Calculated properties

## amorphous HfO2 with a surface F density of 6.7 nm⁻², Mo(CO)6 adsorbed, 1.19 nm² supercell, gas pressure 10 Pa
transition-state theory on r2SCAN+rVV10 results
remark: not checked against measurements; includes a rearrangement of the surface; one patch of a glass that a learned potential made; the slab has a lower form
log10 of the equilibrium fractional coverage by the intact molecule at 250 °C, ignoring reactions: -5.1

## pristine (100) surface of TiN, MoCl5 adsorbed on a full inhibitor layer of diethyl sulfide (bound by Et2S → C2H5S* + C2H5*; 2.2 per nm²), lateral cell area: 1.78 nm²
r2SCAN+rVV10 results
d_min(Mo_molecule–S_inhibitor): 2.52 Å
nearest-neighbor distance from the molecule's Cl to surface Ti: 2.42 Å
h(Mo) of the precursor above the uppermost heavy atom of the unperturbed layer: -0.3 Å
total Bader charge of the adsorbed molecule: -1.14 e

## low-cristobalite SiO2(101) carrying 4.9 surface-bound NH2 species per nm², reaction Mo(CO)6 → MoC6O6(NH2)* (in which the surface's Si-N bond parts, with what it took from the surface in brackets), lateral cell area: 1.63 nm²
ωB97M-V//r2SCAN+rVV10 results
remark: not checked against measurements; the slab has a lower form; the surface is metastable, as it has a lower form
ΔE_rxn (separated reactants → adsorbed products): -0.21 eV

## clean (110) surface of tungsten, reaction AlCl3 → AlCl2* + Cl* at a full inhibitor layer of aniline (bound by aniline → C6H6N* + ½ H2; 2.7 per nm²), 1.48 nm² supercell, gas pressure 10 Pa
transition-state theory on r2SCAN+rVV10 results
remark: not checked against measurements; the inhibitors move aside, over an unknown barrier; the product can fall back, so it assumes a further step that takes 1 s; with estimated vibrations
log10 of the net rate per site in s⁻¹ at 150 °C, ignoring competing reactions: -7.0
log10 of the net rate per site in s⁻¹ at 250 °C, ignoring competing reactions: -5.6
log10 of the net rate per site in s⁻¹ at 350 °C, ignoring competing reactions: -4.7

## clean (0001) surface of ruthenium, reaction Ru(tmm)(CO)3 → Ru(tmm)(CO)2* + CO* (Ru(tmm)(CO)3 = tricarbonyl(trimethylenemethane)ruthenium) at a full inhibitor layer of diethyl disulfide (bound by Et2S2 → 2 C2H5S*; 2.5 per nm²), less one molecule per cell,, 1.57 nm² supercell, gas pressure 10 Pa
transition-state theory on r2SCAN+rVV10 results
remark: not checked against measurements; from a constrained structure, not a true saddle; the inhibitors move aside, over an unknown barrier; with estimated vibrations
lg(k_rev/s⁻¹), T = 250 °C: 10.1
log10 γ (γ = reaction probability per collision) at 250 °C: 0.0